Computed values

formula  space group  system  method  remark  result
Cu2CoTi3S8  R-3m  Br substituting for S (next to 1 Cu and 3 Ti), 1 in 16  optPBE-vdW  -  near-Fermi-level density of states (DOS, window half-width ≈ 0.4 eV) 0.427 states/eV per atom; DOS spin polarization near E<sub>F</sub> -1.53 %; net spin magnetic moment per cell 2.016 μB; max. atomic spin moment m<sub>s</sub> 1.649 μB
CaPd2Zn2  P4/mbm  Pt substituting for Pd, 1 in 12  r²SCAN+SOC  -  near-Fermi-level density of states (DOS, window half-width ≈ 0.4 eV) 0.317 states/eV per atom
cubic NbMn  Pm-3m, cubic  -  mBEEF  -  near-Fermi-level density of states (DOS, window half-width ≈ 0.4 eV) 0.385 states/eV per atom
tetragonal MoGeO<sub>4</sub>  I4<sub>1</sub>md, tetragonal  neutral Ge<sub>Mo</sub>, 24-atom cell  DFT-PBEsol  -  near-Fermi-level density of states (DOS, window half-width ≈ 0.4 eV) 0.323 states/eV per atom; DOS spin polarization near E<sub>F</sub> 5.00 %; net spin magnetic moment per cell 3.346 μB; max. atomic spin moment m<sub>s</sub> 0.970 μB
monoclinic Pd<sub>2</sub>AgSn  C2/m, monoclinic  -  DFT-r2SCAN  doubtful: the average over energy may be far from the value at the Fermi level itself, and can even change the other way  near-Fermi-level density of states (DOS, window half-width ≈ 0.4 eV) 0.434 states/eV per atom
monoclinic TaVPt<sub>2</sub>  C2/m, monoclinic  -  DFT-r2SCAN  -  near-Fermi-level density of states (DOS, window half-width ≈ 0.4 eV) 0.795 states/eV per atom; mixing energy relative to VPt and TaPt in the Pmma structure -8.805 meV atom⁻¹
trigonal TiPtTe<sub>4</sub>  P-3m1, trigonal  -  optB88-vdW  -  near-Fermi-level density of states (DOS, window half-width ≈ 0.4 eV) 0.545 states/eV per atom
tetragonal SrRu<sub>2</sub>GeP  I4mm, tetragonal  Fe<sub>Ru</sub>, 1 in 10  DFT-r2SCAN  -  near-Fermi-level density of states (DOS, window half-width ≈ 0.4 eV) 0.460 states/eV per atom